Task: estimate the PBEsol result for CsRb7O4 (space group R3m) (remark: doubtful).
Answer: harmonic average of the effective mass of holes over crystal directions 4.453 m0

Task: estimate the PBE+D3(BJ) result for ordered Hf0.5Zr0.25Ti0.25Cl4 (space group P1) (remark: doubtful).
Answer: harmonic average of the effective mass of holes over crystal directions 2.002 m0

Q: What does PBEsol give for Ge3Si5 (space group Amm2) (remark: doubtful: the gap is so narrow that the bands may be inverted)?
A: The harmonic average of the effective mass of holes over crystal directions is 0.157 m0.

Task: estimate the PBE+D3 result for a 2D sheet of BiSSbTe2 (space group R3m) (1-layer slab).
Answer: harmonic average of the effective mass of holes over crystal directions 0.267 m0